According to PBEsol, Ga4AlAs5 (space group I-4, #82) has a hole mass (harmonic mean over directions) of 0.102 m_e, a shear modulus (Hill average) of 41.19 GPa, a Young's modulus (Hill average) of 103.6 GPa, a Poisson's ratio (Hill average) of 0.258 and a Vickers hardness (empirical estimate) of 6.219 GPa.
At the PBEsol level, YSc2InN4 (space group I-4m2, #119) shows a hole mass (harmonic mean over directions) of 0.390 m_e, a shear modulus (Hill average) of 125.8 GPa, a Young's modulus (Hill average) of 308.7 GPa, an elastic constant C11 of 338.8 GPa and an elastic constant C12 of 109.3 GPa.